PBEsol run on In4Al2AsSb5 in P3m1, trigonal finished: formation enthalpy = -0.1 eV atom⁻¹
LDA run on La2AsTe in P4/mmm, tetragonal finished: formation enthalpy = -1.6 eV atom⁻¹